DFT results

Calculations on the reaction Ru(dmbd)(CO)3* → Ru(CH3C(CH)C(CH2)CH3)(CO)3* + H* on Ru/Si-terminated CsCl-type RuSi(110) (dmbd: 2,3-dimethylbutadiene) with harmonic transition-state theory on RPBE//rev-vdW-DF2 (remark: the barrier may be too low, as DFT didn't follow the whole path) yield a log10 of the backward rate constant in s⁻¹ (300 °C, per site at unit coverages) of 3.6 and a log10 of the reaction probability per collision from the gas (300 °C) of -20.4.

With HSE06 on r2SCAN geometries, we obtain for an O atom (bonded to 4 In; 2.68 Å from the defect) at an O vacancy holding two H (charge +2; as one H on metal and a hydroxyl; the missing O was bonded to 4 In; nearest metals In at 2.1 Å, In at 2.2 Å, In at 2.7 Å, In at 3.1 Å and In at 3.5 Å) in amorphous InZnO_x (In/Zn = 2/1) (remark: such values missed their lab check; a learned potential made the glass) a quadrupole coupling C_Q of ¹⁷O of -3.27 MHz.

With transition-state theory on r2SCAN+rVV10, we obtain for the reaction [C2F3O2]* + Ru(EtCp)2 → EtCp* + [C2F3O2]Ru(EtCp) (Ru(EtCp)2 = bis(ethylcyclopentadienyl)ruthenium) at a full inhibitor layer of CF3COOH (bound by CF3COOH + OH* → C2O2F3* + H2O; 3.4 per nm²) on a-SiO$_{2}$ with a surface OH coverage of 4.1 per nm² (1.45 nm² supercell, gas pressure 10 Pa) (remark: not checked against measurements; crowded by its periodic images; from a constrained structure, not a true saddle; one patch of a glass that a learned potential made; the slab has a lower form; with estimated vibrations) a log10 of the net rate per site in s⁻¹, ignoring competing reactions (150 °C) of -35.4, a log10 of the net rate per site in s⁻¹, ignoring competing reactions (250 °C) of -29.3 and a log10 of the net rate per site in s⁻¹, ignoring competing reactions (350 °C) of -25.1.

Calculations on an In atom (bonded to 6 O; to 5 O without the defect; 2.51 Å from the defect) at interstitial H (charge -1; as a hydroxyl; nearest metals Ga at 2.4 Å, In at 2.5 Å, In at 2.7 Å, In at 2.9 Å and In at 3.1 Å) in non-crystalline InGaZnO$_{4}$ with LAK on r2SCAN geometries (remark: such values missed their lab check, which had only other elements; a learned potential made the glass; metals trap two of the electrons, and in HSE06 such forms are almost never as stable as charge +1; includes a lasting rearrangement of the glass) yield a quadrupole coupling C_Q of ¹¹⁵In of 255 MHz.